First-principles data

Within HSE06 at r2SCAN's lattice, the C–Mg complex (C_O–Mg_Si) in α-quartz silicon dioxide in #154 (charge 0, C1 symmetry, local vibrational mode: the only one, mainly a stretch of O-C) (remark: its lab check passed, but had no case like this; the ground state's spin is unsure; may lie within the host's longitudinal optical band) is found to have a ν_harm of 1340 cm⁻¹.
Within r2SCAN+rVV10, a gain peak (mostly the scissor of PH2 bonded to Si) in the infrared difference spectrum (after less before, reacting groups only, field normal to the surface, 20 cm-1 line width) of the step PH3(g) → PH2* + H* (at two bonded surface atoms (bare Si and bare Si)) on (110)-oriented silicon with hydrogen surface termination outside the reaction site (cell area 1.3 nm²) (remark: the product may have lower forms) is found to have a ν̃_harm of 1073 cm⁻¹.
The band of the O-H stretch of OH bonded to two Al (the highest in wavenumber of 3 such; one mode per cell) on amorphous Al2O3 surface carrying 7.2 × 10¹⁴ OH/cm² (cell area 1.1 nm²) was studied in PBEsol (remark: such values missed their lab check in r2SCAN+rVV10; one small patch, and a learned potential made the glass), where its ν̃_harm equals 3770 cm⁻¹.
The band of the antisymmetric Si-N stretch of NH bonded to two Si (mixed with the bend of SiH bonded to three N; bend of NH bonded to two Si; 9 modes per cell) on β-Si3N4(0001) with 6.0 Si-H and 6.0 NH per nm² (cell area 1.5 nm²) was studied in r2SCAN+rVV10 (remark: such values missed their lab check in r2SCAN+rVV10), where its intensity-weighted band center in the harmonic approximation equals 931 cm⁻¹.
B on Ga's site next to F on N's site in wurtzite GaN in P63mc (charge +2, Cs symmetry, local vibrational mode: the highest of 9) was studied in RPBE at r2SCAN's lattice, where its ν_harm equals 957 cm⁻¹.
The band of the torsion of OH bonded to Hf (mixed with the bend of OH bonded to two Hf; one mode per cell) at the reacting site after the step (O)2HfCl2* + H2O → (O)2HfCl(OH)* + HCl (earlier: HfCl4 binds at O-H and loses Cl as HCl, then the grafted group loses Cl as HCl to another O-H) on HfO2(-111) (monoclinic, hydroxylated, terminal OH 2.3/nm², bridging OH 2.3/nm²) (cell area 1.3 nm²) was studied in r2SCAN+rVV10 (remark: such values missed their lab check in r2SCAN+rVV10; the product may have lower forms), where its ν̃_harm equals 520 cm⁻¹ and its vibrational wavenumber in the harmonic approximation with hydrogen exchanged for deuterium equals 398 cm⁻¹.
The C–F complex (C_Si–F_C) in 4H-silicon carbide (4H polytype, charge +3, Cs symmetry, local vibrational mode: the highest of 2) was studied in r2SCAN, where its ν_harm equals 1020 cm⁻¹ and its harmonic LVM frequency (defect carbon as ¹³C instead of ¹²C) equals 1000 cm⁻¹.
The band of the antisymmetric Hf-N stretch of N bonded to two C and Hf (mixed with the rock of CH3 bonded to N; one mode per cell) at the reacting site after the step O-H* + Hf(NMe2)4 → O-Hf(NMe2)3* + HNMe2 on (OH + H)/Ge(100)-(2×1) with one pair on every dimer and all pairs oriented alike along the row (cell area 1.3 nm²) was studied in PBEsol (remark: the product may have lower forms), where its ν̃_harm equals 528 cm⁻¹.